Computed values

According to EAM (force field), FeCoNi in Imm2 has a min. optical phonon freq. at Γ (imag. as negative) of 154.9 cm^-1.
At the MACE-MPA-0 (machine-learned potential) level, a neutral vacancy on the N sublattice (next to 6 Zr) in ScZr2CN2 in P3m1 (24-atom host supercell, chemical potentials taken from the elemental phases) shows a defect formation energy of 3.59 eV.